r2SCAN gives PtNi₃ (I4/mmm, tetragonal) a N(EF) with SOC of 1.26 per eV per atom and an E_coh (SOC) of 4.80 eV atom⁻¹.
r2SCAN predicts that Sc3AuN (Imma) has a N(EF) with SOC of 0.73 per eV per atom.
r2SCAN+rVV10 predicts that Ce₄TlS₈ (C2/m, monoclinic) has a N(EF) with SOC of 1.13 per eV per atom.
r2SCAN gives SnSc₃CN (P3̄m1, trigonal) a N(EF) with SOC of 0.33 per eV per atom.
r2SCAN predicts that Zn₃Au₂Ni (P4/mmm, tetragonal) has a N(EF) with SOC of 0.33 per eV per atom.
r2SCAN gives FeNb₅Ta₂ (Pbam, orthorhombic) a N(EF) with SOC of 0.97 per eV per atom and an E_coh (SOC) of 6.40 eV atom⁻¹.
r2SCAN gives B19 AuCd (Pmma) a N(EF) with SOC of 0.26 per eV per atom.
r2SCAN predicts that PtNiAs₄ (P2₁/c, monoclinic) has a N(EF) with SOC of 0.09 per eV per atom.
r2SCAN+rVV10 gives In₂HgCl₂ (P2₁/m, monoclinic) a N(EF) with SOC of 0.14 per eV per atom.
r2SCAN gives Au₂AgMn (Fm3̄m, cubic) a N(EF) with SOC of 0.31 per eV per atom.
r2SCAN gives Sr2Rh4BiSb3 (P-4m2) a N(EF) with SOC of 0.58 per eV per atom.
r2SCAN gives Mn₂UGe₂ (I4/mmm, tetragonal) a N(EF) with SOC of 0.64 per eV per atom.
r2SCAN gives CoHf₂ (I4/mcm, tetragonal) a N(EF) with SOC of 0.69 per eV per atom and an E_coh (SOC) of 5.78 eV atom⁻¹.
r2SCAN predicts that Sn₂Pd₃Mg (C2/m, monoclinic) has a N(EF) with SOC of 0.28 per eV per atom.
r2SCAN+rVV10 gives Bi₃Sn₂In₂ (Cmmm, orthorhombic) a N(EF) with SOC of 0.53 per eV per atom.
r2SCAN predicts that Sc2HfCo3 (P4/mmm) has a N(EF) with SOC of 0.35 per eV per atom and an E_coh (SOC) of 5.02 eV atom⁻¹.
r2SCAN gives Pt₂Pd₆Ge (P1̄, triclinic) a N(EF) with SOC of 1.09 per eV per atom.
r2SCAN predicts that Ni4GaSb12 (Im-3) has a N(EF) with SOC of 0.55 per eV per atom.
r2SCAN predicts that Li2Au5Cd (I4/mmm) has a N(EF) with SOC of 0.29 per eV per atom.
r2SCAN predicts that Mo₂W (C2/m, monoclinic) has a N(EF) with SOC of 0.47 per eV per atom.
r2SCAN+rVV10 gives HgCuH₂F₈ (P1̄, triclinic) a N(EF) with SOC of 0.27 per eV per atom.
r2SCAN gives Ir₆TiSc₅ (Immm, orthorhombic) a N(EF) with SOC of 0.61 per eV per atom and an E_coh (SOC) of 6.31 eV atom⁻¹.
r2SCAN gives Sn₂AuCo (P3̄m1, trigonal) a N(EF) with SOC of 0.47 per eV per atom.
r2SCAN gives Pt3AgB (C2/m) a N(EF) with SOC of 0.35 per eV per atom.
r2SCAN gives Pt₁₂Cr₃V (P4/mmm, tetragonal) a N(EF) with SOC of 1.18 per eV per atom and an E_coh (SOC) of 5.18 eV atom⁻¹.
r2SCAN predicts that Rh2Te3 (R-3c) has a N(EF) with SOC of 0.34 per eV per atom.
r2SCAN gives Cu₂Pt₃Co (Cmmm, orthorhombic) a N(EF) with SOC of 0.49 per eV per atom and an E_coh (SOC) of 4.79 eV atom⁻¹.
r2SCAN predicts that Rh2CrSn (P4/mmm) has a N(EF) with SOC of 0.58 per eV per atom.
r2SCAN+rVV10 predicts that Rb2PtAs (Cmcm) has a N(EF) with SOC of 0.31 per eV per atom.
r2SCAN predicts that Pt₉Ti₂Ge (P4/mmm, tetragonal) has a N(EF) with SOC of 0.29 per eV per atom.
r2SCAN predicts that SnAgCaSr (F4̄3m, cubic) has a N(EF) with SOC of 0.55 per eV per atom.
r2SCAN+rVV10 gives Mo₆AuTe₆ (C2, monoclinic) a N(EF) with SOC of 0.37 per eV per atom.